Zr on Nd's site in Na5Nd4Si4O16F (I-4) was studied in r²SCAN with HSE06 band edges (remark: further charges may be stable; 4f levels left out), where its ε(+/0) − E$_{v}$ equals 5.30 eV and its E$_{c}$ − ε(+/0) equals 1.02 eV. An O vacancy in ν-SmBO$_{3}$ (2i position, fractional coordinates 0.03, 0.03, 0.77) was studied in hybrid DFT (HSE06) (remark: further charges may be stable; 4f levels left out), where its ε(2+/0) − E$_{v}$ equals 4.15 eV, its E$_{c}$ − ε(2+/0) equals 2.82 eV, its ε(0/-) − E$_{v}$ equals 5.79 eV, its E$_{c}$ − ε(0/-) equals 1.18 eV, its ε(-/2-) − E$_{v}$ equals 5.86 eV and its E$_{c}$ − ε(-/2-) equals 1.10 eV. A Li-for-Mg substitution in alpha-Mg$_{2}$V$_{2}$O$_{7}$ (Wyck. 4e, frac. coords [0.31, 0.11, 0.18]) was studied in r²SCAN with HSE06 band edges, where its ε(0/-) − E$_{v}$ equals 1.16 eV and its E$_{c}$ − ε(0/-) equals 3.63 eV. Se vacancy in Sb8Se3S9 (P-1) (site 2i at 0.27 0.3 0.29) was studied in DD-RSH-CAM (remark: further charges may be stable), where its ε(2+/0) − E$_{v}$ equals 1.03 eV and its E$_{c}$ − ε(2+/0) equals 0.62 eV. A Se-on-Zn antisite defect in CdZnSe$_{2}$ (cadmium zinc selenide) (P$\bar{4}$m2, no. 115) was studied in DD-RSH-CAM (remark: further charges may be stable), where its ε(2+/+) − E$_{v}$ equals 0.32 eV, its E$_{c}$ − ε(2+/+) equals 2.06 eV, its ε(+/0) − E$_{v}$ equals 0.71 eV, its E$_{c}$ − ε(+/0) equals 1.68 eV, its ε(0/2-) − E$_{v}$ equals 1.92 eV and its E$_{c}$ − ε(0/2-) equals 0.46 eV. Within hybrid DFT (HSE06), H in an interstitial position in B1 O3 Pr1 (Pnma, no. 62) (remark: 4f levels left out) is found to have an ε(+/-) − E$_{v}$ of 3.99 eV and an E$_{c}$ − ε(+/-) of 2.35 eV. Within hybrid DFT (HSE06), an Y vacancy in YScSe$_{3}$ (yttrium scandium selenide) (C2/m, no. 12) is found to have an ε(-/3-) − E$_{v}$ of 0.97 eV and an E$_{c}$ − ε(-/3-) of 0.47 eV. Within DD-RSH-CAM, O vacancy in LaTa3O9 (Pnma) (site 8d at 0.03 0.03 0.16) is found to have an ε(2+/0) − E$_{v}$ of 4.36 eV and an E$_{c}$ − ε(2+/0) of 0.92 eV.